## initially bare rutile TiO2(110), after adsorbing 1.7 HF per nm², 1.15 nm² cell
r²SCAN+rVV10 results
remark: a rebuilt layer, which a real surface needn't reach; sensitive to the slab's thickness
mean net atomic charge (Bader) of added H with 1 O neighbors: 0.64 e
mean length of the H-O bonds formed by added H with O coordination number 1: 0.977 Å